First-principles data

## YNiP2 (I-4m2), (100) surface plane, 7.5 Å thick
r2SCAN+rVV10 results
density of states within about 0.2 eV of the Fermi level: 0.517 states/eV per atom

## Rh8Pt, thin (110)-oriented layer, approx. thickness: 11 Å, orientation: {100} (parent cubic basis), substitution: Au for outermost Rh
r2SCAN meta-GGA results
density of states within about 0.2 eV of the Fermi level: 1.156 states/eV per atom

## Bi2AsSe (R-3m)
SOGGA results
density of states within about 0.2 eV of the Fermi level: 0.530 states/eV per atom
mean Fermi velocity: 8.791 10⁵ m/s

## HfNi2B2 (I4/mmm), (100) surface plane, 8.5 Å thick
HSEsol results
density of states within about 0.2 eV of the Fermi level: 0.499 states/eV per atom

## Ta5Pt (C2/m), (100) surface plane, 14.4 Å thick
HSE06 hybrid DFT results
density of states within about 0.2 eV of the Fermi level: 0.665 states/eV per atom

## Ca2Mg5Y (I4/mmm), (100) surface plane, 5.3 Å thick
r2SCAN meta-GGA results
density of states within about 0.2 eV of the Fermi level: 0.911 states/eV per atom

## Mg3TaPd4 (P4/mmm), (110) surface, 6.2 Å film
HSE06 hybrid DFT results
density of states within about 0.2 eV of the Fermi level: 0.359 states/eV per atom

## Sn2AsTe (R3m)
SCAN+rVV10 results
density of states within about 0.2 eV of the Fermi level: 0.496 states/eV per atom
mean Fermi velocity: 6.025 10⁵ m/s

## Ti2Ge (P-62m)
DFT-LDA results
density of states within about 0.2 eV of the Fermi level: 0.626 states/eV per atom

## CrMn2Al (P4/mmm), (110) surface plane, 8.0 Å thick
r2SCAN meta-GGA results
remark: doubtful
density of states within about 0.2 eV of the Fermi level: 0.657 states/eV per atom
spin polarisation near the Fermi level: -23.54 %
largest spin moment on one atom: 3.109 μB

## CaLaPd4Ga2 (P-6m2), (11-20) surface, 8.7 Å film
r2SCAN meta-GGA results
density of states within about 0.2 eV of the Fermi level: 0.533 states/eV per atom

## Au2Ag3 (C2/m), (001) surface plane, 13.6 Å thick
MS1 results
density of states within about 0.2 eV of the Fermi level: 0.265 states/eV per atom

## TiPd2, thin (001)-oriented layer, ca. 9 Å thick
r2SCAN meta-GGA results
density of states within about 0.2 eV of the Fermi level: 0.918 states/eV per atom

## HfTiN (P3m1), (11-20) surface, 12.4 Å film
HSE06 hybrid DFT results
density of states within about 0.2 eV of the Fermi level: 0.428 states/eV per atom

## Ti3GaC (P4/mbm), (100) surface plane, 5.8 Å thick
r2SCAN meta-GGA results
density of states within about 0.2 eV of the Fermi level: 0.946 states/eV per atom

## YZn2Ga, thin (10-10)-oriented layer, thickness ≈ 7 Å, indices referred to the ordered cell, Gd substituted for the outermost Y
DFT (PBEsol) results
density of states within about 0.2 eV of the Fermi level: 0.710 states/eV per atom
spin polarisation near the Fermi level: -22.10 %
largest spin moment on one atom: 6.944 μB

## ZrNbRuC (P-6m2)
HSE12s results
density of states within about 0.2 eV of the Fermi level: 0.513 states/eV per atom

## MoRuAl (I4mm), (110) surface, 8.3 Å film
HSE06 hybrid DFT results
density of states within about 0.2 eV of the Fermi level: 0.457 states/eV per atom

## α-chromium, (311) surface plane, 11.5 Å thick
r2SCAN+rVV10 results
density of states within about 0.2 eV of the Fermi level: 0.706 states/eV per atom

## Hf3Pt2NiAl3 (P-62m), (10-10) surface, 6.1 Å film
DFT-LDA results
remark: doubtful
density of states within about 0.2 eV of the Fermi level: 0.862 states/eV per atom

## FePt2Au, thin (11-20)-oriented layer, ca. 8 Å thick, outermost gold exchanged for silver
HSE06 hybrid DFT results
density of states within about 0.2 eV of the Fermi level: 0.274 states/eV per atom
spin polarisation near the Fermi level: -33.67 %
largest spin moment on one atom: 3.451 μB

## V9Cu (Cmmm), (010) surface plane, 4.0 Å thick
r2SCAN meta-GGA results
density of states within about 0.2 eV of the Fermi level: 1.475 states/eV per atom

## HfNb6Mo2, thin (001)-oriented layer, thickness ≈ 9 Å, indices referred to the ordered cell, Ta substituted for the outermost Nb
DFT-LDA results
density of states within about 0.2 eV of the Fermi level: 1.009 states/eV per atom

## BaCa2Mg, (110) film, about 12 Å thick (on the ordered crystal's own axes), with La for the outermost Ca
r2SCAN meta-GGA results
remark: doubtful
density of states within about 0.2 eV of the Fermi level: 1.221 states/eV per atom

## Hf4CN3 (P4/mmm), (110) surface plane, 11.3 Å thick
r2SCAN meta-GGA results
density of states within about 0.2 eV of the Fermi level: 0.271 states/eV per atom

## ZrNi4P2 (P42/mnm), (001) surface, 8.9 Å film
DFT (PBEsol) results
density of states within about 0.2 eV of the Fermi level: 0.765 states/eV per atom

## Ti5WCo4 (P4/mmm)
HSE06 hybrid DFT results
density of states within about 0.2 eV of the Fermi level: 0.659 states/eV per atom

## Zr3Ta2AlC2 (P3m1), (11-20) surface plane, 7.9 Å thick
DFT-LDA results
density of states within about 0.2 eV of the Fermi level: 0.736 states/eV per atom

## MgAuIn (F-43m), (110) surface plane, 9.1 Å thick
HSE06 hybrid DFT results
density of states within about 0.2 eV of the Fermi level: 0.323 states/eV per atom

## Hf3Nb2C3N2, thin (110)-oriented layer, thickness ≈ 9 Å, indices referred to the ordered cell, Si substituted for the outermost C
r2SCAN meta-GGA results
density of states within about 0.2 eV of the Fermi level: 0.410 states/eV per atom

## IrNi4 (I4/m), (101) surface, 9.0 Å film
DFT (PBEsol) results
density of states within about 0.2 eV of the Fermi level: 1.828 states/eV per atom
spin polarisation near the Fermi level: -19.68 %
largest spin moment on one atom: 0.517 μB

## silver(II,III) oxide (P21/c), (010) surface plane, 9.2 Å thick
r2SCAN meta-GGA results
density of states within about 0.2 eV of the Fermi level: 0.577 states/eV per atom